Computed values

electron-impact dissociative attachment of AsOI gas forming AsO and I⁻ by r2SCAN-D4//ωB97X-D3(BJ) (remark: not checked against measurements) => thermochemical threshold E_th(0 K) -0.67 eV
gas-phase dissociative electron attachment e⁻ + GeH2(OMe) → GeH(OMe)⁻ + H by r2SCAN-D4//ωB97X-D3(BJ) (remark: not checked against measurements) => thermochemical threshold E_th(0 K) 1.12 eV
capture of a free electron by vapor-phase VO(OH)3 with dissociation to VO(OH)2⁻ + OH by B2GP-PLYP-D3(BJ)//ωB97X-D3(BJ) (remark: not checked against measurements) => thermochemical threshold E_th(0 K) 3.37 eV
gas-phase electron-impact dissociative ionization e + RhCl2Br → RhClBr⁺ + Cl + 2e by r2SCAN-D4//ωB97X-D3(BJ) (remark: not checked against measurements; a ground state's spin is unsure) => thermochemical threshold E_th(0 K) 11.99 eV
gas-phase dissociative electron attachment e⁻ + GeH3(OMe) → GeH3 + OCH3⁻ by PBE0-D3(BJ)//ωB97X-D3(BJ) (remark: not checked against measurements) => thermochemical threshold E_th(0 K) 2.11 eV
the gas-phase dissociative ionization e⁻ + ReO2Cl2 → ReOCl2 + O⁺ + 2 e⁻ by ωB97M-V//ωB97X-D3(BJ) (remark: not checked against measurements) => thermochemical threshold E_th(0 K) 19.21 eV
gas-phase ion-pair formation e⁻ + MgCl(SMe) → Mg(SMe)⁺ + Cl⁻ + e⁻ by ωB97M-V//ωB97X-D3(BJ) (remark: not checked against measurements) => thermochemical threshold E_th(0 K) 8.22 eV
gas-phase dissociative electron attachment e⁻ + GaMe3(NHMe2) → GaMe3⁻ + HNMe2 by B2GP-PLYP-D3(BJ)//ωB97X-D3(BJ) (remark: not checked against measurements) => thermochemical threshold E_th(0 K) 1.10 eV
gas-phase EI fragmentation pathway InCl2I + e⁻ → InClI + Cl⁺ + 2e⁻ by ωB97M-V//ωB97X-D3(BJ) (remark: not checked against measurements) => thermochemical threshold E_th(0 K) 16.65 eV
AsBr⁻ + H dissociation channel of electron attachment to an isolated AsHBr molecule by ωB97M-V//ωB97X-D3(BJ) (remark: not checked against measurements) => thermochemical threshold E_th(0 K) 1.35 eV
gas-phase dissociative ionization e⁻ + GeHMe2Cl → GeHMeCl + CH3⁺ + 2 e⁻ by B2GP-PLYP-D3(BJ)//ωB97X-D3(BJ) (remark: not checked against measurements) => thermochemical threshold E_th(0 K) 13.15 eV
electron-impact dissociative attachment of TaF3(NH2) gas forming TaF2(NH2) and F⁻ by CCSD(T)//ωB97X-D3(BJ) (remark: not checked against measurements) => thermochemical threshold E_th(0 K) 2.33 eV
gas-phase dissociative electron attachment e⁻ + Ti(NH2)3(NMe2) → Ti(NH2)3⁻ + NMe2 by PBE0-D3(BJ)//ωB97X-D3(BJ) (remark: not checked against measurements; a ground state's spin is unsure) => thermochemical threshold E_th(0 K) 3.28 eV
YCl2(C2H4)⁻ + Cl dissociation channel of electron attachment to an isolated YCl3(C2H4) molecule by r2SCAN-D4//ωB97X-D3(BJ) (remark: not checked against measurements) => thermochemical threshold E_th(0 K) 3.00 eV
electron-impact dissociative attachment of ZnBrI gas forming ZnBr and I⁻ by ωB97M-V//ωB97X-D3(BJ) (remark: not checked against measurements) => thermochemical threshold E_th(0 K) 0.24 eV
SnCl3⁻ + H dissociation channel of electron attachment to an isolated SnHCl3 molecule by PBE0-D3(BJ)//ωB97X-D3(BJ) (remark: not checked against measurements) => thermochemical threshold E_th(0 K) -1.20 eV
the gas-phase dissociative ionization e⁻ + MnBr(CO)5 → MnBr(CO)4 + CO⁺ + 2 e⁻ by r2SCAN-D4//ωB97X-D3(BJ) (remark: not checked against measurements) => thermochemical threshold E_th(0 K) 15.19 eV
gas-phase EI fragmentation pathway InI2 + e⁻ → InI + I⁺ + 2e⁻ by B2GP-PLYP-D3(BJ)//ωB97X-D3(BJ) (remark: not checked against measurements) => thermochemical threshold E_th(0 K) 11.26 eV
GeClBr⁻ + Br dissociation channel of electron attachment to an isolated GeClBr2 molecule by CCSD(T)//ωB97X-D3(BJ) (remark: not checked against measurements) => thermochemical threshold E_th(0 K) -0.17 eV
gas-phase dissociative attachment (e + C(OH) → OH + C⁻) by CCSD(T)//ωB97X-D3(BJ) (remark: not checked against measurements) => thermochemical threshold E_th(0 K) 4.20 eV
gas-phase ion-pair formation e⁻ + InH2(OSiMe3) → InH(OSiMe3)⁺ + H⁻ + e⁻ by PBE0-D3(BJ)//ωB97X-D3(BJ) (remark: not checked against measurements) => thermochemical threshold E_th(0 K) 8.94 eV
the gas-phase dissociative ionization e⁻ + Zr(OH)2 → Zr(OH) + OH⁺ + 2 e⁻ by B2GP-PLYP-D3(BJ)//ωB97X-D3(BJ) (remark: not checked against measurements; a ground state's spin is unsure; spin-contaminated) => thermochemical threshold E_th(0 K) 18.40 eV
I⁻ + Re channel in DEA to gaseous ReI by CCSD(T)//ωB97X-D3(BJ) (remark: not checked against measurements; a ground state's spin is unsure) => thermochemical threshold E_th(0 K) -1.05 eV
gas-phase ion-pair formation e⁻ + Ru(CO)(CNMe) → Ru(CNMe)⁻ + CO⁺ + e⁻, CNMe: methyl isocyanide by r2SCAN-D4//ωB97X-D3(BJ) (remark: not checked against measurements; a ground state's spin is unsure) => thermochemical threshold E_th(0 K) 15.13 eV